Relaxed structures from a DFT study of these cases:
- H2O adsorbed on a full inhibitor layer of 3-hexyne (bound by hexyne + H* → C6H11*; 2.7 per nm²) on amorphous MoO3 with 4.1 OH per nm² (a model of molybdenum's native oxide)
- the reaction C6H11O* + H2O → C6H12O + OH* at a full inhibitor layer of 3-hexyne (bound by hexyne + H* → C6H11*; 2.7 per nm²) on amorphous MoO3 with 4.1 OH per nm² (a model of molybdenum's native oxide)
- the reaction C6H11* + H2O → C6H12O + H* at a full inhibitor layer of 3-hexyne (bound by hexyne + H* → C6H11*; 2.7 per nm²) on amorphous MoO3 with 4.1 OH per nm² (a model of molybdenum's native oxide)

They can include metastable forms and reference structures, such as a clean host or a free molecule. Learned potentials proposed many of the starting structures, and made any amorphous part.

A slab (C24H48Mo24O76), relaxed in r2SCAN+rVV10 with the first 43 atoms held:
172
Lattice="13 0 0 -6.5 11.2583 0 0 0 32.5" pbc="T T F"
O -2.151 4.494 6
O -0.95 9.185 7.229
O 8.567 1.091 7.396
Mo -2.117 4.834 7.626
O -1.539 6.527 7.747
O 6.435 5.624 7.984
O 9.152 5.327 8.115
O -0.499 4.087 8.322
O 10.257 3.019 8.43
O 5.813 8.746 8.506
O 2.169 2.164 8.592
O 3.189 4.625 8.637
Mo -1.074 8.255 8.609
O 0.763 7.199 8.722
Mo 8.963 1.84 8.828
O 2.924 8.847 8.979
O 7.749 3.328 9.081
Mo 7.602 5.463 9.164
O -2.623 8.65 9.317
O 4.824 2.537 9.488
Mo 2.947 3.269 9.6
O 0.022 9.267 9.84
O 9.829 0.616 9.915
O -0.38 1.605 9.937
O 7.693 7.056 9.885
Mo 1.635 8.255 9.87
Mo -0.291 3.282 9.985
O -5.095 9.765 10.029
O 7.378 1.193 10.089
Mo 6.277 8.704 10.109
O -2.503 11.09 10.23
Mo 6.331 2.698 10.397
O 1.331 3.843 10.587
O 6.424 4.612 10.554
O -1.199 6.78 10.633
O 5.244 7.024 10.683
O 5.21 9.742 10.908
Mo -3.538 9.984 10.949
O 9.081 5.018 10.977
O -1.529 3.874 11.064
O 2.178 7.141 11.236
O 3.85 4.557 11.278
O 2.118 9.838 11.312
O 3.022 2.067 11.489
Mo 8.973 0.265 11.612
O 9.052 2.444 11.706
Mo 4.893 5.771 11.882
O -2.695 8.594 12.005
O 6.049 2.496 12.07
Mo 9.643 4.038 12.301
Mo -1.508 7.227 12.253
O 7.242 8.242 12.339
O -4.075 10.872 12.367
O 10.235 0.24 12.709
O 7.411 0.432 12.773
O 0.151 7.764 12.773
O -2.16 5.754 12.943
O 0.834 1.852 13.124
O 6.107 5.108 13.062
O 3.915 6.696 13.071
Mo 2.765 1.677 13.164
Mo 1.954 7.12 13.206
O 4.62 0.907 13.531
O 11.083 3.104 13.496
O 8.57 4.325 13.64
O 1.484 5.631 13.832
O 3.174 3.11 13.941
Mo 6.33 1.201 14.027
Mo 7.145 8.406 14.062
Mo -0.519 2.335 14.306
O -1.828 7.897 14.526
O 2.222 8.248 14.471
O 5.876 9.589 14.459
H 8.978 2.386 14.617
O 6.193 2.93 14.729
O 6.785 6.833 14.781
O -4.31 8.898 14.809
O 8.448 1.637 14.928
O 2.334 0.632 15.001
H 9.038 0.852 14.987
Mo 6.384 4.798 14.956
H 2.913 9.7 14.991
O 11.924 0.939 15.212
O 6.359 0.101 15.317
O 3.371 10.517 15.316
O 0.205 3.394 15.4
H -1.699 10.577 15.594
O 4.911 5.109 15.667
H 2.229 5.436 15.992
Mo -2.669 8.046 16.005
H -0.173 5.703 16.097
O -2.389 10.124 16.117
O -3.528 6.492 16.151
Mo 5.029 10.304 16.193
O 7.526 4.808 16.324
O 10.568 3.888 16.356
Mo -4.254 10.92 16.482
O 4.819 8.732 16.744
O -6.026 10.583 16.657
C 0.462 6.249 16.788
C 1.869 5.774 16.965
H 2.236 8.841 17.133
H 0.815 9.881 17.137
Mo 9.376 4.719 17.22
O -1.313 7.73 17.182
H 2.515 6.601 17.27
H 7.137 7.271 17.296
C -0.041 7.306 17.444
O -3.976 9.018 17.387
H -0.488 2.085 17.526
H 1.423 3.759 17.632
O 11.088 0.011 17.694
O 2.594 0.719 17.742
H 7.347 0.905 17.727
H 5.991 3.011 17.671
C 1.461 9.269 17.768
C 2.022 4.613 17.95
H 5.637 0.594 18.026
H 3.067 4.296 17.989
O 8.523 3.279 18.122
H 5.735 5.376 18.304
H 4.666 6.772 18.273
C 7.321 7.648 18.298
C 6.531 1.074 18.429
C -1.034 2.023 18.462
O -2.911 5.509 18.546
C 0.669 8.155 18.452
C -4.729 8.569 18.463
H 1.938 9.92 18.502
C 6.301 2.571 18.625
C 11.173 0.955 18.651
C 5.348 6.202 18.904
H -0.589 4.027 18.952
H 1.711 4.901 18.957
H 1.339 7.522 19.04
C 7.542 3.275 19.079
H -0.071 8.572 19.138
H -2.281 9.695 19.239
H 5.49 2.748 19.332
H 6.781 0.59 19.377
C 6.484 7.08 19.412
C -0.798 3.091 19.474
H 9.296 0.609 19.558
H 4.781 5.775 19.734
C -4.339 9.233 19.744
H 4.126 9.727 19.721
H -4.647 10.287 19.705
H 1.275 2.518 19.814
C 10.351 0.62 19.856
H 6.074 7.891 20.023
H -2.496 8.119 20.01
C -2.835 9.157 20.01
H -1.696 3.267 20.072
H 7.124 6.49 20.08
C 7.792 3.815 20.279
C 0.378 2.735 20.395
H 8.766 4.283 20.413
C 4.239 10.526 20.456
H 10.458 1.415 20.595
H -4.896 8.769 20.559
H 5.28 10.532 20.786
H 0.143 1.849 20.989
H -2.594 9.606 20.974
H 0.598 3.559 21.077
H 5.887 3.472 21.194
H 3.609 10.29 21.315
C 6.897 3.778 21.473
H 6.811 4.788 21.891
H 7.477 1.814 22.192
C 7.436 2.841 22.559
H 8.447 3.129 22.854
H 6.804 2.863 23.449

A slab (C24H46Mo24O75), relaxed in r2SCAN+rVV10 with the first 43 atoms held:
169
Lattice="13 0 0 -6.5 11.2583 0 0 0 32.5" pbc="T T F"
O -2.151 4.494 6
O -0.95 9.185 7.229
O 8.567 1.091 7.396
Mo -2.117 4.834 7.626
O -1.539 6.527 7.747
O 6.435 5.624 7.984
O 9.152 5.327 8.115
O -0.499 4.087 8.322
O 10.257 3.019 8.43
O 5.813 8.746 8.506
O 2.169 2.164 8.592
O 3.189 4.625 8.637
Mo -1.074 8.255 8.609
O 0.763 7.199 8.722
Mo 8.963 1.84 8.828
O 2.924 8.847 8.979
O 7.749 3.328 9.081
Mo 7.602 5.463 9.164
O -2.623 8.65 9.317
O 4.824 2.537 9.488
Mo 2.947 3.269 9.6
O 0.022 9.267 9.84
O 9.829 0.616 9.915
O -0.38 1.605 9.937
O 7.693 7.056 9.885
Mo 1.635 8.255 9.87
Mo -0.291 3.282 9.985
O -5.095 9.765 10.029
O 7.378 1.193 10.089
Mo 6.277 8.704 10.109
O -2.503 11.09 10.23
Mo 6.331 2.698 10.397
O 1.331 3.843 10.587
O 6.424 4.612 10.554
O -1.199 6.78 10.633
O 5.244 7.024 10.683
O 5.21 9.742 10.908
Mo -3.538 9.984 10.949
O 9.081 5.018 10.977
O -1.529 3.874 11.064
O 2.178 7.141 11.236
O 3.85 4.557 11.278
O 2.118 9.838 11.312
O 3.035 2.049 11.473
Mo 9.014 0.26 11.625
O 9.055 2.455 11.733
Mo 4.898 5.766 11.883
O -2.696 8.605 11.993
O 5.968 2.435 12.054
Mo 9.645 4.051 12.313
Mo -1.5 7.241 12.251
O 7.221 8.253 12.333
O -4.088 10.877 12.364
O 10.322 0.213 12.658
O 0.164 7.752 12.771
O 7.526 0.506 12.865
O 0.815 1.921 13.017
O 6.115 5.097 13.042
O -2.154 5.781 12.954
Mo 2.711 1.665 13.138
O 3.917 6.684 13.082
Mo 1.955 7.064 13.2
O 11.101 3.16 13.504
O 4.554 0.747 13.625
O 8.57 4.423 13.63
O 1.468 5.554 13.759
O 3.225 3.058 13.927
Mo 6.27 1.182 13.994
Mo 7.117 8.398 14.057
Mo -0.523 2.315 14.266
O -1.829 8.025 14.468
O 2.184 8.142 14.517
O 5.802 9.508 14.482
O 6.534 2.87 14.638
O 6.845 6.797 14.775
O -4.362 8.954 14.789
Mo 6.589 4.781 14.912
O 2.161 0.688 14.955
H 2.838 9.573 14.968
O 11.911 0.875 15.089
H -2.22 10.689 15.062
O 3.299 10.403 15.269
O 6.558 0.26 15.372
O 0.229 3.298 15.411
O 5.095 4.917 15.639
H 2.245 5.527 15.945
H -0.116 5.968 15.944
O -2.484 10.307 15.92
Mo -2.64 8.216 15.961
O -3.5 6.676 16.157
Mo 4.908 10.311 16.166
O 7.707 4.82 16.3
O -2.121 4.272 16.359
Mo -4.376 11.009 16.47
C 0.506 6.451 16.694
O -6.112 10.606 16.663
O 4.781 8.778 16.841
C 1.889 5.916 16.898
O -1.264 7.936 17.122
H 5.895 2.731 17.159
Mo 9.546 4.875 17.197
H 2.568 6.725 17.183
H 7.226 7.409 17.25
H 1.628 9.73 17.348
C -0.007 7.467 17.404
O -3.917 9.179 17.387
H -0.62 2.22 17.481
O 10.987 0.12 17.6
H 1.332 3.949 17.613
O 2.471 0.837 17.707
H 5.216 1.242 17.816
H 7.694 1.151 17.947
C 1.966 4.781 17.922
H 0.025 10.192 17.906
O 8.866 3.272 17.962
H 2.992 4.414 17.994
C 5.781 2.141 18.068
H 4.888 6.609 18.107
C 0.934 9.657 18.188
H 6.055 5.3 18.294
C 7.41 7.749 18.265
C -1.06 2.06 18.46
C 0.634 8.201 18.533
C -4.653 8.677 18.459
C 11.187 0.963 18.635
O -2.919 5.681 18.599
C 7.146 1.776 18.657
H 5.19 2.729 18.773
C 5.563 6.125 18.814
H 1.549 7.677 18.81
H 1.645 5.112 18.913
C 7.996 2.974 18.961
H 1.377 10.164 19.046
H -0.605 4.028 19.066
H -2.178 9.689 19.293
C 6.585 7.12 19.354
H -0.039 8.152 19.396
C -0.748 3.05 19.531
H 4.218 9.629 19.491
H 7.003 1.187 19.566
H 1.36 2.52 19.639
H 4.967 5.697 19.623
H 9.431 0.513 19.727
H -4.532 10.366 19.733
C -4.262 9.302 19.758
C 10.515 0.498 19.888
H 6.067 7.898 19.925
H -2.469 8.116 20.045
C -2.767 9.167 20.049
C 7.959 3.712 20.082
H 7.246 6.613 20.069
H -1.593 3.157 20.218
H 8.633 4.562 20.151
C 0.514 2.661 20.312
C 4.457 10.345 20.279
H 5.536 10.311 20.444
H -4.85 8.841 20.553
H 10.726 1.205 20.69
H 0.357 1.722 20.849
H 6.317 2.707 21.016
H 0.775 3.433 21.039
H -2.525 9.598 21.022
H 3.959 10.023 21.195
C 7.104 3.42 21.27
H 6.597 4.341 21.579
H 8.391 1.934 22.189
C 7.925 2.887 22.449
H 8.722 3.584 22.715
H 7.3 2.734 23.33

A slab (C18H36Mo24O75), relaxed in r2SCAN+rVV10 with the first 43 atoms held:
153
Lattice="13 0 0 -6.5 11.2583 0 0 0 32.5" pbc="T T F"
O -2.151 4.494 6
O -0.95 9.185 7.229
O 8.567 1.091 7.396
Mo -2.117 4.834 7.626
O -1.539 6.527 7.747
O 6.435 5.624 7.984
O 9.152 5.327 8.115
O -0.499 4.087 8.322
O 10.257 3.019 8.43
O 5.813 8.746 8.506
O 2.169 2.164 8.592
O 3.189 4.625 8.637
Mo -1.074 8.255 8.609
O 0.763 7.199 8.722
Mo 8.963 1.84 8.828
O 2.924 8.847 8.979
O 7.749 3.328 9.081
Mo 7.602 5.463 9.164
O -2.623 8.65 9.317
O 4.824 2.537 9.488
Mo 2.947 3.269 9.6
O 0.022 9.267 9.84
O 9.829 0.616 9.915
O -0.38 1.605 9.937
O 7.693 7.056 9.885
Mo 1.635 8.255 9.87
Mo -0.291 3.282 9.985
O -5.095 9.765 10.029
O 7.378 1.193 10.089
Mo 6.277 8.704 10.109
O -2.503 11.09 10.23
Mo 6.331 2.698 10.397
O 1.331 3.843 10.587
O 6.424 4.612 10.554
O -1.199 6.78 10.633
O 5.244 7.024 10.683
O 5.21 9.742 10.908
Mo -3.538 9.984 10.949
O 9.081 5.018 10.977
O -1.529 3.874 11.064
O 2.178 7.141 11.236
O 3.85 4.557 11.278
O 2.118 9.838 11.312
O 3.047 2.048 11.435
Mo 9.017 0.256 11.62
O 9.06 2.454 11.726
Mo 4.909 5.758 11.886
O -2.7 8.604 11.99
O 5.966 2.434 12.054
Mo 9.651 4.048 12.304
Mo -1.505 7.239 12.252
O 7.147 8.266 12.375
O -4.093 10.891 12.351
O 10.319 0.21 12.66
O 7.519 0.498 12.841
O 0.162 7.723 12.792
O 0.823 1.983 12.941
O -2.167 5.782 12.948
Mo 2.72 1.694 13.108
O 6.092 5.068 13.076
O 3.925 6.686 13.077
Mo 1.968 7.071 13.212
O 11.103 3.17 13.503
O 4.534 0.753 13.598
O 8.574 4.411 13.625
O 1.512 5.581 13.845
O 3.252 3.093 13.871
Mo 6.261 1.165 13.966
Mo 7.067 8.377 14.106
Mo -0.507 2.301 14.209
O -1.878 8.059 14.46
O 2.208 8.186 14.497
O 6.573 2.829 14.635
O 5.716 9.387 14.604
O 6.905 6.739 14.801
O -4.429 9.018 14.804
O 2.116 0.762 14.893
Mo 6.66 4.751 14.93
O 11.894 0.828 14.956
H 2.846 9.53 14.989
H -2.298 10.774 14.98
O 6.529 0.206 15.323
O 3.319 10.367 15.281
O 0.207 3.218 15.422
O 5.197 4.848 15.725
O -2.537 10.409 15.854
O -1.845 4.776 15.995
Mo -2.677 8.323 15.95
H 0.002 6.146 16.123
O -3.575 6.811 16.203
Mo 4.861 10.472 16.243
O 7.851 4.747 16.267
H 2.474 6.04 16.31
Mo -4.417 11.105 16.43
O -6.159 10.718 16.616
H 7.344 1.961 16.789
Mo 9.773 4.899 16.949
C 0.554 6.69 16.884
O -1.292 8.108 17.107
H 10.58 1.403 17.241
C 1.907 6.175 17.238
O 4.802 9.082 17.179
H 1.039 10.241 17.246
H 7.265 7.53 17.262
O 9.506 3.04 17.388
H 1.312 4.087 17.363
O -3.929 9.33 17.39
O 10.847 0.492 17.478
C -0.036 7.73 17.494
O 2.399 0.962 17.641
H 4.796 2.449 17.577
H 2.365 9.127 17.559
H 2.459 6.899 17.841
C 7.479 1.985 17.864
C 1.843 4.824 17.964
H 5.064 6.465 17.958
C 1.512 9.627 18.014
H 2.852 4.449 18.146
H 6.109 0.44 18.313
C 8.597 2.556 18.319
C 7.391 7.917 18.269
H 6.344 5.363 18.462
O -2.822 5.532 18.468
C -4.692 8.864 18.464
C 5.119 2.321 18.613
C 0.54 8.59 18.578
C 6.367 1.436 18.69
C 5.685 6.166 18.804
H 1.884 10.289 18.798
H 1.329 4.923 18.922
H 5.319 3.313 19.019
H -0.282 9.078 19.105
H 4.286 1.879 19.161
C 6.489 7.35 19.325
H 1.051 7.952 19.303
H -2.347 10.161 19.285
H 5.032 5.759 19.577
H 6.676 1.311 19.732
H 5.801 8.129 19.674
C -4.38 9.568 19.742
H -4.761 10.595 19.684
C 9.014 2.725 19.753
H 10.078 2.968 19.773
H 8.343 4.773 20.04
H -2.474 8.591 20.091
C -2.885 9.602 20.053
H 7.075 7.047 20.2
H 8.902 1.762 20.26
H 7.158 3.557 20.531
C 8.222 3.796 20.509
H -4.93 9.076 20.546
H -2.702 10.088 21.012
H 8.575 3.873 21.54

A molecule (C6H12O), relaxed in r2SCAN+rVV10:
19
C6H12O
H 1.099 1.104 -1.59
C -1.498 -1.885 0.245
C -1.649 -0.387 -0.036
C -0.629 0.107 -1.007
C 0.449 0.856 -0.75
C 0.9 1.357 0.585
C 2.226 0.732 1.026
H -2.282 -2.234 0.919
H -0.532 -2.093 0.708
H -1.561 -2.459 -0.679
H -1.583 0.178 0.892
H -2.638 -0.195 -0.463
H 1.021 2.445 0.547
H 0.139 1.162 1.343
H 2.561 1.144 1.98
H 3.009 0.919 0.287
H 2.127 -0.349 1.134
O -0.928 -0.345 -2.27
H -0.231 -0.057 -2.87
